DFT results

Ru2Sn3Pb (Fmm2) was studied in GGA-PBEsol, where its DOS within ~0.4 eV of E$_{F}$ equals 0.719 states/eV per atom, its Voigt–Reuss–Hill shear modulus equals 62.77 GPa, its Young's modulus (Voigt–Reuss–Hill average) equals 161.8 GPa, its ω$_{max}$(Γ) of the simulation cell equals 220.9 cm^-1, its RuSn$_{2}$–RuPb$_{2}$ mixing energy (I4/mcm endmembers as reference) equals 12.48 meV per atom and its Poisson's ratio (Hill) equals 0.289.
Within WC, the Nb$_{\mathrm{Ta}}$ defect in IrTa (P4/mmm) (25% Nb) is found to have a DOS within ~0.4 eV of E$_{F}$ of 0.776 states/eV per atom.
GaB$_{5}$P$_{6}$ (P3m1) was studied in SCAN, where its DOS within ~0.4 eV of E$_{F}$ equals 0.072 states/eV per atom.
Y3AuZn2Al2Ga (Amm2) was studied in r2SCAN meta-GGA, where its DOS within ~0.4 eV of E$_{F}$ equals 0.441 states/eV per atom and its Y$_{3}$AuZn$_{2}$Al$_{3}$–Y$_{3}$AuZn$_{2}$Ga$_{3}$ mixing energy (P$\bar{6}$2m endmembers as reference) equals -2.925 meV per atom.
AlAg$_{3}$Ni (Cm) was studied in DFT-LDA, where its DOS within ~0.4 eV of E$_{F}$ equals 0.708 states/eV per atom.
Within WC, the P$_{\mathrm{C}}$ defect in MoTaCN (P$\bar{3}$m1) (1 in 8) is found to have a DOS within ~0.4 eV of E$_{F}$ of 0.337 states/eV per atom.
Within TPSS, B2 OsSi is found to have a DOS within ~0.4 eV of E$_{F}$ of 0.151 states/eV per atom.
BiIn$_{2}$Au$_{2}$Sb (P$\bar{4}$m2) was studied in LDA (VWN), where its DOS within ~0.4 eV of E$_{F}$ equals 0.405 states/eV per atom.